Calculated properties

Compound & Case & Theory & Remark & Adsorption-induced vacuum level shift ΔE$_{vac}$ (relative to the surface without adsorbate) [eV] \\
\hline
amorphous SiO2 with 4.1 Si-CH3 per nm² & reacted Hf(OiPr)4 (split into C9H21HfO3 (on O) and C3H7O (on Si)), coverage 0.34 per nm² & r²SCAN on r²SCAN+rVV10 geometries & one small patch, and a learned potential made the glass; other products may be lower & -0.29 \\
AlN(10-10), with one OH on each top Al and one H on each top N & intact adsorbed AlMe2Cl, coverage 1.08 per nm² & r²SCAN on r²SCAN+rVV10 geometries & the surface is metastable, as it has a lower form & 0.78 \\
Si$_{0.5}$Ge$_{0.5}$(100)(2×1) surface with one chlorine atom bonded to each end of every dimer & reacted SiH2I2 (split into ClH2ISi (with Cl from the slab, with no bond to the surface) and I (on Ge)), at a coverage of 0.82/nm² & r²SCAN on r²SCAN+rVV10 geometries & one random arrangement of the alloy; other products may be lower & 0.00 \\
amorphous Al2O3 with 7.2 OH per nm² & intact adsorbed Ta(NMe2)5, coverage 0.45 per nm² & r²SCAN on r²SCAN+rVV10 geometries & one small patch, and a learned potential made the glass; the surface is metastable, as it has a lower form; partly dissociated, with a bond stretched by over 18%; at best metastable, as a reacted form is lower; a bond of the surface opens & -0.28 \\